DFT results

When GeSi2H in P-3m1 is calculated with HSE06 hybrid DFT, the calculated energy gap is 1.2 eV. We ran r2SCAN+rVV10 on YIn2GeTe4 in P2/m and found that its Te 5p projected DOS at the Fermi level (states/eV per Te atom) is 0.28.